trigonal W₃TaS₂Se₄Te₂ (P3m1, No. 156), P3m1 order with 8% unlike pairs by MACE-MPA-0 (machine-learned potential) (remark: doubtful: it includes the strain energy of another functional's geometry) -> formation energy from the elements -0.53 eV per atom
trigonal Sn₂VMo₂Se₁₀ (P3̄m1, No. 164) by TM (remark: doubtful: it includes the strain energy of another functional's geometry) -> formation energy from the elements -0.40 eV per atom
monoclinic Sn₂CuO₃ (P2₁/m, No. 11) by r2SCAN+rVV10 -> formation energy from the elements -1.14 eV per atom
TlAlW2O8 (P-3m1) by DFT (r2SCAN) -> formation energy from the elements -2.37 eV per atom
Mg5TeSe4 (Immm) by hybrid DFT (HSE06) -> formation energy from the elements -1.29 eV per atom
Ru3RhAl4 (Cmmm) by DFT (PBEsol) -> formation energy from the elements -0.77 eV per atom
trigonal In₂SiSTe₂ (P3m1, No. 156) by DFT (r2SCAN) -> formation energy from the elements -0.17 eV per atom
tetragonal InMoIr₂ (P4/mmm, No. 123) by PET-MAD-S 1.6 (machine-learned potential) -> formation energy from the elements -0.21 eV per atom
tetragonal Nb₈Ru₃Cu₅ (P4mm, No. 99) by MACE-MPA-0 (machine-learned potential) -> formation energy from the elements 0.00 eV per atom
tetragonal Yb₄Bi₂O (I4/mmm, No. 139) by DFT (r2SCAN) -> formation energy from the elements -1.97 eV per atom
orthorhombic Lu₅BiS₄ (Immm, No. 71) by PET-OMAD-S (machine-learned potential) -> formation energy from the elements -1.53 eV per atom
monoclinic ordered LaZn₁.₅Cd₂.₅ (C2, No. 5) by DFT (PBEsol) -> formation energy from the elements -0.24 eV per atom
tetragonal Pt₅SnSb (P4/mmm, No. 123) by SevenNet-0 (machine-learned potential) -> formation energy from the elements -0.31 eV per atom
orthorhombic BaMgAu₂Zn (F222, No. 22), F222 order by DFT (PBEsol) -> formation energy from the elements -0.54 eV per atom
Sr2CaMgCl8 (Cmmm) by DFT (r2SCAN) -> formation energy from the elements -2.58 eV per atom
cubic LiLuNiSn (F4̄3m, No. 216) by DFT (PBEsol) -> formation energy from the elements -0.61 eV per atom
trigonal Al₃GaS₄F₄ (P3m1, No. 156) by SevenNet-0+D3(BJ) (machine-learned potential) -> formation energy from the elements -1.84 eV per atom
monoclinic CoZn₂Se₂O₉ (P2₁/m, No. 11) by PBE+U -> formation energy from the elements -1.34 eV per atom
tetragonal Na₂O (P4₂/mnm, No. 136) by SevenNet-l3i5 (machine-learned potential) -> formation energy from the elements -1.18 eV per atom [experiment: Na2O (Fm-3m): formation enthalpy = -414.22 kJ/mol, or -1.431 eV/atom (298.15 K)]
Mg2Ni10As3P (C2) by hybrid DFT (HSE06) -> formation energy from the elements -0.34 eV per atom
tetragonal NbRu₂Al (P4/mmm, No. 123) by AM05 -> formation energy from the elements -0.57 eV per atom
hexagonal CrN₂ (P6̄m2, No. 187) by SevenNet-l3i5 (machine-learned potential) -> formation energy from the elements -0.08 eV per atom
rhombohedral FeCo (R3̄m, No. 166) by DFT (r2SCAN) (remark: doubtful: it relaxed to a cell whose proportions differ from the given one's by over 8%) -> formation energy from the elements -0.01 eV per atom
Cs2PdSe2 (Immm) by DFT (PBEsol) -> formation energy from the elements -0.91 eV per atom